compound; space group; system; functional; remark; calculated energy band gap [eV]
rhombohedral BeCdZn2Te4; R3m, no. 160; -; revM06; -; 3.6
epsilon1-copper germanide; -; (001)-plane biaxial strain: +1.5%; DFT-PBEsol; -; 0.0
cubic Nb3Zn; Pm-3n, no. 223; -; HSEsol; -; 0.0
monoclinic Ba2Ag5BiS6; C2/m, no. 12; -; BEEF-vdW; -; 1.4
MgV2O6; C2/m; -1.2% uniaxial strain along [100]; evGW0@r²SCAN; doubtful: a label or description may not fit the structure that was computed; 5.4
trigonal Ge2O; P-3m1, no. 164; -; r²SCAN+SOC; -; 0.0
trigonal Cu2ZrAs2; P-3m1, no. 164; -; WC; -; 0.0
orthorhombic IF5 (iodine pentafluoride); Cmc21, no. 36; -; B3PW91; -; 6.7
orthorhombic Ni2CoIn3; Cmmm, no. 65; -; HISS; -; 0.0
AgCu2; P63/mmc; -; DFT-HSE06; -; 0.0
trigonal Mg5CdSe6; P31m, no. 157; -; DFT-PBEsol; -; 2.2
W3MoRu2; Cmmm; -; BEEF-vdW; -; 0.0
tetragonal TaPO5; P4/nmm, no. 129; -; DFT-HSE06; -; 5.5
monoclinic PbZn3S2Se2; Pm, no. 6; at the lattice parameters of HgZn3S2Se2; DFT-HSE06; -; 1.4
orthorhombic NbVO5; Ama2, no. 40; under biaxial strain of +3.6% in the (001) plane, other dimensions fixed; DFT-r2SCAN; -; 2.3
trigonal Ti2Ge3C5; P3m1, no. 156; at the lattice parameters of Ti2Si3C5; DFT-HSE06; -; 1.6
trigonal In4N2PSb; P3m1, no. 156; (0001)-plane biaxial strain: -2%; DFT-HSE06; -; 0.0
tetragonal Mo2IrZn; P4/mmm, no. 123; at the lattice parameters of Fe2IrZn; PBEsol+DMFT; -; 0.0
chalcopyrite zinc silicon nitride; -; (110)-plane biaxial strain: +2%; DFT-HSE06; -; 4.5
chalcopyrite MgSnAs2; -; -; DFT-HSE06; -; 1.3
monoclinic ordered Sn0.125Si0.875; Cm, no. 8; -; DFT-HSE06; -; 0.8
tetragonal Ba2TiTaO6; P4/mmm, no. 123; at the lattice parameters of Ba2AlTaO6; SCAN; -; 0.0
Pd2ZnAl; P4/mmm; on the lattice of Pd2AuAl; DFT-HSE06; -; 0.0
trigonal Ca2CoZnO2Se2; P3m1, no. 156; -; DFT-PBEsol; not the ground state; 0.0
PdPtGe; F-43m; -; PBEsol+SOC; -; 0.0
cubic VMo; Fd-3m, no. 227; -; DFT (LDA); -; 0.0
Zn4GaSi; Pmmm; on the lattice of Zn4GaAl; SG4; -; 0.0
Sr4CdHgP2As2; Pm; -; optB88-vdW; doubtful: the gap is so narrow that the bands may be crossed or inverted; 0.1
tetragonal HfAgCu; I4mm, no. 107; -; BEEF-vdW; -; 0.0
trigonal KNaZn2As2; P-3m1, no. 164; -; DFT-HSE06; -; 1.3
tetragonal HfZrInAl; P4mm, no. 99; at the lattice parameters of HfTiInAl; HSEsol; -; 0.0
trigonal Ge5SnS5Te; P3m1, no. 156; -; r²SCAN+rVV10; doubtful: it relaxed to a cell whose proportions differ from the given one's by over 8%; 0.0